crystal & symmetry & case & method & remark & result & observed \\
\hline
La$_{2}$Pt$_{3}$Zn$_{2}$ & P2$_{1}$/m & Au-on-Zn substitution, 1-in-8 replacement & optPBE-vdW & doubtful: it includes the strain energy of another functional's geometry & substitution energy E$_{sub}$ 0.16 eV & - \\
Co3Si & Cmcm & - & r2SCAN meta-GGA & - & D(E) averaged from about 0.2 eV below to about 0.2 eV above E$_{F}$ 0.434 states/eV per atom; spin polarisation of the electronic states near the Fermi level -6.94 %; largest atomic spin magnetic moment 1.840 μB & - \\
Ti$_{2}$Mn$_{2}$NiRuAl$_{2}$ & P$\bar{4}$m2 & - & GGA-PBEsol & - & D(E) averaged from about 0.4 eV below to about 0.4 eV above E$_{F}$ 1.020 states/eV per atom; spin polarisation of the electronic states near the Fermi level -50.82 %; largest atomic spin magnetic moment 1.792 μB & - \\
HfZrS & Imm2 & - & SCAN+rVV10 & doubtful: it includes the strain energy of another functional's geometry & ΔE$_{f}$ -1.22 eV atom⁻¹ & - \\
Al2Ge2O7 & C2/c & (001) surface, 9.1 Å film & r2SCAN meta-GGA & - & conduction band minimum below the vacuum level 4.14 eV & - \\
(100) Pt$_{4}$Zn$_{3}$Ga surface & I4/mmm & film 10.0 angstroms in thickness & r2SCAN meta-GGA & - & D(E) averaged from about 0.2 eV below to about 0.2 eV above E$_{F}$ 0.373 states/eV per atom & - \\
Rb$_{2}$As$_{3}$ & Fmmm & neutral vacant As site (site 2 of 2), 30 atoms per supercell & DD-r2SCANH & - & calculated electronic gap between occupied and empty levels 0.834 eV; net spin magnetization integrated over the cell 1 μB; largest atomic spin magnetic moment 0.174 μB & - \\
MoNbAs$_{3}$ & C2/m & - & HSE06 hybrid DFT & - & D(E) averaged from about 0.4 eV below to about 0.4 eV above E$_{F}$ 0.344 states/eV per atom & - \\
BaGaAlTe4 & P4/nbm & (100) surface, 16.8 Å film & rev-vdW-DF2 & doubtful: it includes the strain energy of another functional's geometry & γ$_{surf}$ 0.33 J/m2 & - \\
Ti$_{3}$TaNb$_{3}$C$_{7}$ & R3m & N-on-C substitution (site 5 of 7), with 4.76% nitrogen & HSE06 hybrid DFT & - & D(E) averaged from about 0.4 eV below to about 0.4 eV above E$_{F}$ 0.237 states/eV per atom & - \\
Cd$_{4}$AsSe$_{2}$I & I$\bar{4}$2m & neutral I-on-As antisite, 32 atoms per supercell & HSE06 hybrid DFT & - & calculated largest gap near E$_{F}$ 1.040 eV; calculated electronic gap between occupied and empty levels 0.000 eV & - \\
Cs3RbGe2Cl6Br2 & Amm2 & - & r2SCAN meta-GGA & - & m$_{e}$* 0.27 m₀ & - \\
Ni2AgCuIn8 & P422 & (110) surface, 13.9 Å film & BEEF-vdW & doubtful: it includes the strain energy of another functional's geometry & γ$_{surf}$ 0.53 J/m2 & - \\
stannite Cu$_{2}$ZnGeTe$_{4}$ & - & Pb-on-Ge substitution, 1-in-4 replacement & SevenNet-0 (machine-learned potential) & - & substitution energy E$_{sub}$ 0.12 eV & - \\
(10$\bar{1}$0) Zr$_{3}$PtCu$_{2}$Al$_{3}$ surface & P$\bar{6}$2m & film 22.7 angstroms in thickness & HSE12s & - & D(E) averaged from about 0.2 eV below to about 0.2 eV above E$_{F}$ 0.415 states/eV per atom & - \\
(110) Rh$_{5}$CoAl$_{4}$ surface & P4/mmm & film 6.3 angstroms in thickness & PET-OMat-S (machine-learned potential) & - & γ$_{surf}$ 1.82 J/m2 & - \\
(100) In$_{8}$Al surface & I4/mmm & film 5.1 angstroms in thickness & GGA-PBEsol & - & D(E) averaged from about 0.2 eV below to about 0.2 eV above E$_{F}$ 0.614 states/eV per atom & - \\
TaPt2Si3 & Pmc21 & - & HSE06 hybrid DFT & - & calculated band gap E$_{g}$ 0.00 eV & - \\
(11$\bar{2}$0) CdTiTeO$_{6}$ surface & P312 & film 5.2 angstroms in thickness & HSE06 hybrid DFT & - & mean nearest-neighbour (NN) spacing 1.858 Å; slab thickness d between the centres of the outermost atoms 4.381 Å; shortest interatomic distance 1.680 Å & - \\
HfSe$_{2}$ & R$\bar{3}$m & free-standing 2D crystal, 1L & DFT-LDA & - & conduction band minimum below the vacuum level 5.25 eV & - \\
La$_{2}$AuZn$_{4}$Al$_{3}$ & P$\bar{4}$m2 & Si-on-Al substitution (5-fold site), 1-in-12 replacement & BEEF-vdW & - & D(E) averaged from about 0.4 eV below to about 0.4 eV above E$_{F}$ 0.476 states/eV per atom & - \\
C40 TaSi2 & P6422 & (11-20) surface, 5.6 Å film & HSE06 hybrid DFT & - & calculated band gap E$_{g}$ 0.00 eV & bulk TaSi2 (P6222): band gap 0 eV (a metal, no gap) \\
(10$\bar{1}$0) HfRhGe surface & P$\bar{6}$2m & film 17.0 angstroms in thickness & r2SCAN+SOC & doubtful: it includes the strain energy of another functional's geometry & γ$_{surf}$ 2.39 J/m2 & - \\
Cd$_{2}$Zn$_{4}$S$_{3}$Se$_{3}$ & Cm & - & r2SCAN meta-GGA & - & average distance between Zn and its 4 nearest neighbours 2.407 Å & - \\
In$_{2}$Ga$_{2}$PSb$_{3}$ & Amm2 & neutral Sb-on-P antisite, pure-element reservoirs, 32-atom supercell & SCAN & doubtful: it includes the strain energy of another functional's geometry & formation enthalpy -0.07 eV & - \\
SbTeI & C2/m & neutral Sb-on-I antisite, 36 atoms per supercell & DFT-LDA & - & calculated largest gap near E$_{F}$ 0.386 eV; calculated electronic gap between occupied and empty levels 0.386 eV & undoped SbTeI (phase not stated): optical gap 1.25 eV (along c, E parallel to c) \\
Nb2Cu & I4/mcm & - & HSE06 hybrid DFT & - & calculated band gap E$_{g}$ 0.00 eV & - \\
PtAg3 & Pm-3m & Al substituting for Pt, 1 in 8 & HSE06 hybrid DFT & - & D(E) averaged from about 0.4 eV below to about 0.4 eV above E$_{F}$ 0.209 states/eV per atom & - \\
Rb$_{2}$MgCdF$_{6}$ & P4/mmm & Zn-on-Cd substitution, 1-in-4 replacement & DD-r2SCANH & - & calculated largest gap near E$_{F}$ 10.22 eV; calculated electronic gap between occupied and empty levels 10.22 eV & - \\
NbWS$_{4}$ & Cm & free-standing 2D crystal, 1L & rev-vdW-DF2 & - & vacuum work function 6.11 eV & - \\
BaRh$_{3}$Ge$_{2}$ & P6/mmm & Sr-on-Ba substitution, 1-in-6 replacement & PET-OMAD-S (machine-learned potential) & - & substitution energy E$_{sub}$ -0.37 eV & - \\
W$_{3}$MoS$_{3}$Te$_{5}$ & P1 & Sb-on-S substitution (site 3 of 3), 1-in-6 replacement & r2SCAN+rVV10 & - & unit cell dimension a 3.424 Å; length of lattice vector b 5.925 Å; c lattice constant 14.22 Å; mean dopant-site bond length (CN = 3) 2.736 Å; volume change per atom 1.852 % & - \\